Computed values

Formula, Space group, Method, Remark, Result
Mo3Ir3Ge2Si, P-6, PET-OMat-S (machine-learned potential), -, shear modulus (Hill average) 87.16 GPa; Young's modulus (Hill average) 232.3 GPa; elastic constant C11 351.7 GPa; elastic constant C12 182.2 GPa; elastic constant C13 173.9 GPa; elastic constant C33 323.8 GPa
ScAlN2, P4/mmm, PET-OMat-S (machine-learned potential), -, shear modulus (Hill average) 164.3 GPa; Young's modulus (Hill average) 390.7 GPa; elastic constant C11 454.2 GPa; elastic constant C12 55.24 GPa; elastic constant C13 124.0 GPa; elastic constant C33 368.7 GPa
Fe5Ni, Cmmm, PET-OMat-S (machine-learned potential), -, shear modulus (Hill average) 67.69 GPa; Young's modulus (Hill average) 175.9 GPa
Sn2PbSi, R3m, SevenNet-0 (machine-learned potential), doubtful: it relaxed to a cell whose proportions differ from the given one's by over 8%, shear modulus (Hill average) 7.08 GPa; Young's modulus (Hill average) 20.02 GPa; elastic constant C11 45.35 GPa; elastic constant C12 31.03 GPa; elastic constant C13 36.39 GPa; elastic constant C33 51.32 GPa
Cd3Hg3S4Se2, Cm, SevenNet-0 (machine-learned potential), -, shear modulus (Hill average) 12.83 GPa; Young's modulus (Hill average) 35.30 GPa
RuCoNiSi6, I4mm, PET-OMat-S (machine-learned potential), -, shear modulus (Hill average) 45.46 GPa; Young's modulus (Hill average) 123.8 GPa; elastic constant C11 196.0 GPa; elastic constant C12 105.4 GPa; elastic constant C13 138.0 GPa; elastic constant C33 198.9 GPa
WSiC2, R3m, MACE-MPA-0 (machine-learned potential), -, shear modulus (Hill average) 87.22 GPa; Young's modulus (Hill average) 224.5 GPa; elastic constant C11 316.9 GPa; elastic constant C12 85.35 GPa; elastic constant C13 123.3 GPa; elastic constant C33 282.0 GPa
Sr2HfZrO6, P4mm, SevenNet-0 (machine-learned potential), -, shear modulus (Hill average) 66.90 GPa; Young's modulus (Hill average) 174.3 GPa; elastic constant C11 274.8 GPa; elastic constant C12 117.4 GPa; elastic constant C13 84.07 GPa; elastic constant C33 222.3 GPa